Computed values

supported 6-atom W cluster on hydroxylated m-HfO2(-111) bearing 2.3 terminal and 2.3 bridging OH groups per square nanometre, adsorbed without reacting with the surface | DFT-PBEsol (remark: the same calculation in r2SCAN+rVV10 missed its lab check; rests on an intact structure that is metastable against reacting with the surface; a lower structure may have been missed; the flat form isn't level) | E(heaped or upright) − E(flat-lying): -3.01 eV
Zn_5 on H-terminated Si(100)-(2×1), one H per dimer atom, adsorbed without reacting with the surface | rev-vdW-DF2 (remark: the same calculation in r2SCAN+rVV10 missed its lab check; another search's cluster is lower in this method) | E(heaped or upright) − E(flat-lying): -0.44 eV
5-atom rhenium cluster supported on the bare (10-10) surface of wurtzite ZnO, adsorbed without reacting with the surface | DFT-PBEsol (remark: the same calculation in r2SCAN+rVV10 missed its lab check; rests on an intact structure that is metastable against reacting with the surface; the flat form isn't level) | E(heaped or upright) − E(flat-lying): -1.89 eV
Pt(111)-supported In3 cluster, adsorbed without reacting with the surface | DFT-PBEsol (remark: the same calculation in r2SCAN+rVV10 missed its lab check) | E(heaped or upright) − E(flat-lying): 1.59 eV
Bi_2 cluster on H-terminated 4H-SiC(0001) (one H per top-layer Si atom), adsorbed without reacting with the surface | HSE06+D3(BJ)//r2SCAN+rVV10 (remark: the same calculation in r2SCAN+rVV10 missed its lab check) | E(heaped or upright) − E(flat-lying): 0.13 eV
Pt_4/θ-TaN(0001):NH (1 ML, on the next N sites), adsorbed without reacting with the surface | DFT-PBEsol (remark: the same calculation in r2SCAN+rVV10 missed its lab check; a lower flat form between the capping groups may have been missed; a larger cell may hold a lower, longer shape; rests on an intact structure that is metastable against reacting with the surface; an idealized termination) | E(heaped or upright) − E(flat-lying): -1.48 eV